InGaZnO4 (space group P2/m), Al–vacancy defect pair (AlGa–VGa), cation-ordered cell, M = 0 μB at charge -1, M = 1 μB at charge -2, metastable structure in charge state -1; r2SCAN meta-GGA (remark: one charge is never the lowest (negative U); a lower electronic state was found; less sure for a partly filled level; this method missed its lab check); (1-/2-) double acceptor level above the valence band 0.42 eV; (1-/2-) double acceptor level below the conduction band 1.37 eV
SiH2I adsorbed on Ru/Si-terminated CsCl-type RuSi(110) precovered with 3.1 PF3 per nm², cell cross-section 0.97 nm^2; rev-vdW-DF2 (remark: this method missed its lab check on clean surfaces); E_form (ref. SiH4(g), HI(g), H2(g)) -2.09 eV; change in adsorbate binding energy from the clean surface (positive = weakened, negative = strengthened) 0.22 eV